Calculated properties

According to PBEsol, trigonal Co2LaPb2Zr (space group P-3m1) has a bulk modulus B0 of 95 GPa.
At the LDA level, CoPdPt2N (space group P4/mmm) (on the lattice of CoPdNi2N) shows a D(E) averaged from about 0.2 eV below to about 0.2 eV above EF of 1.126 states/eV per atom, a spin polarization near the Fermi level of -36.74 % and a maximum site-projected spin moment of 0.937 μ_B.
According to GFN1-xTB (tight binding), W2Mo2Se7S (space group P1) (remark: doubtful: it relaxed to a cell whose proportions differ from the given one's by over 8%) has a highest zone-center phonon frequency of the computed cell of 369.8 cm⁻¹ and a ΔE_mix vs. Cm WMoSe4 and Cm WMoS4 of -10.40 meV per atom.
According to PET-MAD-S 1.6+D3(BJ) (machine-learned potential), PbCd4Te2Se3 (space group Cm) has a bulk modulus B0 of 31 GPa.
According to LDA, monoclinic BaS6W2 (space group C2/m) has a hole conductivity effective mass (directional harmonic mean) of 0.575 m0.
According to r2SCAN, tetragonal HgSeSn4Te4 (space group I4mm) (remark: doubtful: the cells may differ in a second way, such as a distortion that only some of them made, so their differences needn't come from the stated change) has a lowest zone-center optical phonon frequency (negative if imaginary) of -58.89 cm⁻¹.
According to PBEsol+D3(BJ), triclinic Br5ClGaGeRb (space group P1) (remark: doubtful: it includes the strain energy of another functional's geometry) has a ΔE_mix vs. P312 RbGaGeBr6 and P312 RbGaGeCl6 of -0.335 meV per atom.
According to PBEsol, monoclinic Ac2INTe (space group C2/m) has an E_form of -1.57 eV atom⁻¹.